DFT results

At the r2SCAN level, Ba2CuWO6 (C2/m) shows an absolute value of the spin moment μS at the Cu site (SOC included) of 0.65 μ_B.
According to r2SCAN, NaGeOsO5 (C2/c) has an absolute value of the spin moment μS at the Os site (SOC included) of 1.07 μ_B.
At the r2SCAN+rVV10 level, CaScSb (P4/nmm) shows an absolute value of the spin moment μS at the Sc site (SOC included) of 0.42 μ_B.
At the r2SCAN level, Rb3CmO4 (P2/c) shows a size of the spin moment μS per curium atom with spin-orbit interaction included of 4.80 μ_B, an absolute value of the spin moment μS at the O site (SOC included) of 0.15 μ_B and a total spin moment (SOC included) of 4.84 μB per formula unit.
According to r2SCAN, YTiSn (P4/nmm) has an absolute value of the spin moment μS at the Y site (SOC included) of 0.17 μ_B, an absolute value of the spin moment μS at the Ti site (SOC included) of 0.83 μ_B and a total spin moment (SOC included) of 0.57 μB per formula unit.
According to r2SCAN, Mn2PtGe (P4/mmm) has an absolute value of the spin moment μS at the Mn site (SOC included) of 3.87 μ_B.
At the r2SCAN level, La2MnIr2 (Immm) shows an absolute value of the spin moment μS at the Mn site (SOC included) of 3.81 μ_B.
According to r2SCAN, LaUZn2Sb2O2 (P4mm) has an absolute value of the spin moment μS at the U site (SOC included) of 2.12 μ_B.
According to r2SCAN, V4Fe4Ir5 (I4/m) has an absolute value of the spin moment μS at the V site (SOC included) of 0.92 μ_B, an absolute value of the spin moment μS at the Fe site (SOC included) of 2.92 μ_B, an absolute value of the spin moment μS at the Ir site (SOC included) of 0.21 μ_B and a total spin moment (SOC included) of 8.34 μB per formula unit.
According to r2SCAN, Fr2CdZn3F12 (R-3m) has an absolute value of the spin moment μS at the Zn site (SOC included) of 0.21 μ_B and a total spin moment (SOC included) of 1.99 μB per formula unit.
According to r2SCAN+U, Cs4PaU3O12 (Im-3m) has an absolute value of the spin moment μS at the U site (SOC included) of 0.88 μ_B.
At the r2SCAN level, Li4GdOsO6 (C2) shows an absolute value of the spin moment μS at the Gd site (SOC included) of 6.78 μ_B and an absolute value of the spin moment μS at the Os site (SOC included) of 1.32 μ_B.
According to r2SCAN, TiRhIrAl (F-43m) has an absolute value of the spin moment μS at the Rh site (SOC included) of 0.45 μ_B, an absolute value of the spin moment μS at the Ir site (SOC included) of 0.21 μ_B and a total spin moment (SOC included) of 0.80 μB per formula unit.
At the r2SCAN+U level, CuPdPuO6 (P-1) shows an absolute value of the spin moment μS at the Cu site (SOC included) of 0.67 μ_B, an absolute value of the spin moment μS at the Pu site (SOC included) of 1.75 μ_B and a total spin moment (SOC included) of 1.88 μB per formula unit.
According to r2SCAN, Ba2CaReO6 (P-1) has an absolute value of the spin moment μS at the Re site (SOC included) of 0.35 μ_B.
At the r2SCAN level, Ni2IrGa (P4/mmm) shows an absolute value of the spin moment μS at the Ni site (SOC included) of 0.47 μ_B, an absolute value of the spin moment μS at the Ir site (SOC included) of 0.16 μ_B and a total spin moment (SOC included) of 1.01 μB per formula unit.